Calculated properties

LaSbO4 [C2/c], substitutional Ba impurity at the La site (BaLa), substitution level 1/8 by DD-PBE0 → theoretical max. energy gap near EF 3.268 eV, theoretical HOMO-LUMO energy gap ΔEHL 0.681 eV, net spin magnetic moment per cell 1 μ_B, maximum local spin moment 0.368 μ_B
HfTiGe2O8 [Pmmm], substitutional S impurity at the O site (SO) (next to 2 Ge and 1 Ti), substitution level 1/32 by r2SCANh → theoretical max. energy gap near EF 2.534 eV, theoretical HOMO-LUMO energy gap ΔEHL 2.534 eV
Ga3Al5N4P4 [Pm], neutral P-site vacancy (VP) (site 1 of 4), 32-atom supercell by DFT-HSE06 (remark: doubtful: a hybrid seldom loses a moment, so this one has probably kept a false state from its start) → theoretical max. energy gap near EF 0.405 eV, theoretical HOMO-LUMO energy gap ΔEHL 0.000 eV, net spin magnetic moment per cell 0.000 μ_B, maximum local spin moment 0.000 μ_B
Gd3InO6 [R-3] by DD-r2SCANH → theoretical max. energy gap near EF 5.689 eV, theoretical HOMO-LUMO energy gap ΔEHL 5.689 eV, maximum local spin moment 6.942 μ_B